DFT results

Within DFT-LDA, layered hexagonal (held flat) Ga0.75Sc0.25N with compensating vacancies on 2.08% of the cation sites and compensating vacancies on 2.08% of the N sites (stress-free, Ga35Sc12N47 SQS supercell, one configuration) is found to have an a of 3.389 Å and a cell length c of 4.528 Å. Within LAK, YCuAl in P-62m (r2SCAN structure) is found to have an areal ballistic conductance for transport normal to the (0001) plane of 0.528 ×10¹⁵ S/m², an areal ballistic conductance for transport normal to the (10-10) plane of 0.443 ×10¹⁵ S/m², an areal ballistic conductance for transport normal to the (11-20) plane of 0.445 ×10¹⁵ S/m² and an areal ballistic conductance for transport normal to the (10-11) plane of 0.560 ×10¹⁵ S/m².